DFT results

Ba3ZrF10 (Cmcm), at 300 K
functional: r²SCAN
cubic forces at classical thermal displacements percent of harmonic: 18
four phonon percent of heat carrying phonons scattering: 20
tunnelling percent of conductivity: 46

Bi2AlCrO6 (R3)
functional: r2SCAN+U
highest phonon frequency: 721 cm-1
mean phonon frequency: 341 cm-1
Debye temperature of the mean phonon frequency: 654 K
widest phonon gap: 46 cm-1
zero point energy: 63.4 meV/atom
isochoric specific heat at 298 K: 0.328 J/(g K)

FeAl(BO3)2 (R-3, rhombohedral)
functional: r2SCAN+U
magnetic moment: 0.0 μB per atom

Sr2AgPtO6 (P21/c, monoclinic), 300 K
functional: r²SCAN
cubic forces at classical thermal displacements percent of harmonic: 20
four phonon percent of heat carrying phonons scattering: 9
tunnelling percent of conductivity: 16

alpha-zirconium diiodide, electrons as charge carriers
functional: r2SCAN + SOC
remark: The undoped crystal's own electrons and holes change the coefficient by 10 μV/K or more up to 10¹⁸ per cm³ at 300 K, up to 10²⁰ at 600 K and up to 10²⁰ at 900 K, and the second set's often at heavier doping and lower temperature too. Those values hang on the gap, and on giving electrons and holes the same relaxation time. r2SCAN usually makes a gap too narrow. HSE06 gives these bands a gap of 0.64 eV
Seebeck coefficient at 300 K (doping 1e+18 per cm³): -493 μV/K
Seebeck coefficient at 300 K (doping 1e+19 per cm³): -430 μV/K
Seebeck coefficient at 300 K (doping 1e+20 per cm³): -240 μV/K
Seebeck coefficient at 300 K (doping 1e+21 per cm³): -84 μV/K

MgZrNi2Sb2 (I-42d), at 300 K
functional: r²SCAN
cubic forces at classical thermal displacements percent of harmonic: 14
four phonon percent of heat carrying phonons scattering: 3
tunnelling percent of conductivity: 3

ZnAlON (Pmc21)
functional: r²SCAN
powder d: 3.74 pm/V
largest d with pump and harmonic polarised alike: 6.75 pm/V
Miller ratio: 0.114 pm/V

Mg2InTaO6 (R3, rhombohedral), 300 K
functional: r²SCAN
lattice thermal conductivity (a): 8.5 W/(m K)
lattice thermal conductivity (b): 8.5 W/(m K)
lattice thermal conductivity (c): 9.0 W/(m K)